{"compound": "Hf1 La1 Rh2", "space_group": "P4/mmm, #123", "method": "PBEsol", "DOS near E_F (about ±0.4 eV) [states/eV per atom]": 0.799}
{"compound": "Cu2 Hf1 Rb2 Te4", "space_group": "C2/m, #12", "system": "As_Te (3-fold site), dopant: As, 12.5%", "method": "LDA", "remark": "doubtful", "DOS near E_F (about ±0.4 eV) [states/eV per atom]": 0.235}
{"compound": "Ge3 Sc1 Si3 Y1", "space_group": "C2/m, #12", "method": "HSE06", "DOS near E_F (about ±0.4 eV) [states/eV per atom]": 0.298, "Y2Si3Ge3–Sc2Si3Ge3 mixing energy (C2/m endmembers as reference) [meV per atom]": 16.92}
{"compound": "Ca2 Ir1 Zn6", "space_group": "P-3m1, #164", "method": "PBEsol", "DOS near E_F (about ±0.4 eV) [states/eV per atom]": 0.374}